DFT results

1. amorphous HfO2 with 6.7 OH per nm², reaction C4H9S* + H2 → BuSH + H* at a full inhibitor layer of butanethiol (bound by BuSH + OH* → C4H9S* + H2O; 3.3 per nm²), 1.19 nm² cell: optB88-vdW//r2SCAN+rVV10 (remark: r2SCAN+rVV10 missed its lab check on layers' densities and losses; one patch of a glass that a learned potential made) energy barrier with respect to the adsorbed state 1.89 eV, transition-state energy relative to the separated reactants 1.84 eV, ΔE_r for forming the adsorbed products from the non-interacting reactants 1.67 eV, reaction energy from the separated reactants to the separated products 2.38 eV, byproduct desorption energy, E_des 0.71 eV
2. slab model of the monoclinic ZrO2 (-101) surface (P21/c, free-standing, 8 cation layers), 3 NH3 adsorbed on each surface per 35 Å² cell: PBEsol on r2SCAN+rVV10 geometries (remark: not checked against measurements) surface energy γ (mean of both faces, relative to the crystal and free NH3 at 0 K) 0.22 J/m^2, ΔE vs. bulk m-phase (P21/c) and free NH3 at 0 K 59.9 meV per cation, energy of adsorption on the initially bare film, per NH3 (negative when energetically favoured) -0.828 eV